orthorhombic SrCuAs$_2$ in Cmcm, #63 by r2SCAN -> colour CIELAB (L*) 70, colour CIELAB (a*) 4, colour CIELAB (b*) 8, colour CIELAB (C*) 9
trigonal Zr$_2$CuZn$_6$ in P$\bar{3}$m1, #164 by r2SCAN -> states at the Fermi level 0.50 per eV per atom
Ba4Ru3OsO12 in R-3m by r2SCAN -> formation energy -2.04 eV/atom
orthorhombic Y$_2$OSe$_2$ in Ibam, #72 by r2SCAN -> distance to the next valence band 0.31 eV